Simulation summary

Pt2SiS6 in Pnnm, #58 | r2SCAN+rVV10 | bulk modulus: 118 GPa